First-principles data

Task: estimate the r2SCAN+U result for hexagonal CKO5Pu (#194).
Answer: abs(m_spin) on Pu (SOC) 2.33 Bohr magnetons

Q: What does r²SCAN give for tetragonal SnVZr (#129)?
A: The abs(m_spin) on V (SOC) is 1.71 Bohr magnetons.

Q: What does r2SCAN+rVV10 give for Hg3PuO2F6 (Cmmm)?
A: The abs(m_spin) on Pu (SOC) is 3.35 Bohr magnetons and the net spin moment with SOC is 3.86 μB per formula unit.

Task: estimate the r²SCAN result for tetragonal Ir3MnP4Y2 (#115).
Answer: abs(m_spin) on Mn (SOC) 3.36 Bohr magnetons

Task: estimate the r²SCAN result for Li4Ce3PaSe8 (R-3m).
Answer: abs(m_spin) on Ce (SOC) 1.07 Bohr magnetons, abs(m_spin) on Pa (SOC) 1.12 Bohr magnetons and net spin moment with SOC 4.83 μB per formula unit

Task: estimate the r²SCAN result for monoclinic Na2O6OsSc (#12).
Answer: abs(m_spin) on Os (SOC) 0.16 Bohr magnetons

Task: estimate the r2SCAN+U result for monoclinic CeCrO6Pb2 (#14).
Answer: abs(m_spin) on Cr (SOC) 1.72 Bohr magnetons and net spin moment with SOC 2.00 μB per formula unit

Q: What does r²SCAN give for hexagonal CrSb2Ti6 (#189)?
A: The abs(m_spin) on Cr (SOC) is 1.81 Bohr magnetons.

Q: What does r2SCAN+U give for monoclinic Am2CrO6Ta (#12)?
A: The abs(m_spin) on Cr (SOC) is 2.25 Bohr magnetons, the abs(m_spin) on Am (SOC) is 5.91 Bohr magnetons and the net spin moment with SOC is 10.70 μB per formula unit.

Task: estimate the r²SCAN result for cubic AlCoCrIr (#216).
Answer: abs(m_spin) on Cr (SOC) 1.92 Bohr magnetons, abs(m_spin) on Co (SOC) 1.31 Bohr magnetons and net spin moment with SOC 3.03 μB per formula unit

Task: estimate the r²SCAN result for monoclinic Ca2HfO6Rh (#14).
Answer: abs(m_spin) on Rh (SOC) 0.51 Bohr magnetons and net spin moment with SOC 0.98 μB per formula unit

Q: What does r²SCAN give for CaEuCd2Pb2 (P3m1)?
A: The abs(m_spin) on Eu (SOC) is 6.89 Bohr magnetons.

Q: What does r2SCAN+rVV10 give for monoclinic Bi2Cs3NpSe6 (#12)?
A: The abs(m_spin) on Np (SOC) is 3.60 Bohr magnetons.

Q: What does r2SCAN+rVV10 give for tetragonal Te4V (#125)?
A: The abs(m_spin) on V (SOC) is 1.80 Bohr magnetons.

Task: estimate the r²SCAN result for monoclinic Ca2O6SbYb (#7).
Answer: abs(m_spin) on Yb (SOC) 0.85 Bohr magnetons and net spin moment with SOC 0.92 μB per formula unit

Q: What does r2SCAN+rVV10 give for monoclinic Fr3Te3Ti (#12)?
A: The abs(m_spin) on Ti (SOC) is 0.47 Bohr magnetons.

Task: estimate the r2SCAN+rVV10 result for rhombohedral Cs4PaS8Y3 (#166).
Answer: abs(m_spin) on Pa (SOC) 0.92 Bohr magnetons

Q: What does r2SCAN+U+rVV10 give for orthorhombic Br5Tl2V (#63)?
A: The abs(m_spin) on V (SOC) is 1.86 Bohr magnetons.

Task: estimate the r²SCAN result for trigonal AlIrO6Ru (#163).
Answer: abs(m_spin) on Ru (SOC) 1.12 Bohr magnetons and net spin moment with SOC 2.14 μB per formula unit

Q: What does r²SCAN give for monoclinic HfTaTi4 (#12)?
A: The abs(m_spin) on Ti (SOC) is 0.90 Bohr magnetons.

Task: estimate the r²SCAN result for monoclinic N6Na3PaU2 (#12).
Answer: abs(m_spin) on U (SOC) 0.84 Bohr magnetons

Task: estimate the r2SCAN+rVV10 result for monoclinic AmS3Tl3 (#11).
Answer: abs(m_spin) on Am (SOC) 5.64 Bohr magnetons and net spin moment with SOC 5.84 μB per formula unit

Q: What does r2SCAN+U give for monoclinic Br4F2Tl2U (#12)?
A: The abs(m_spin) on U (SOC) is 1.49 Bohr magnetons and the net spin moment with SOC is 1.90 μB per formula unit.

Q: What does r2SCAN+U give for triclinic FeHO14P4Ra2 (#1)?
A: The abs(m_spin) on Fe (SOC) is 4.07 Bohr magnetons.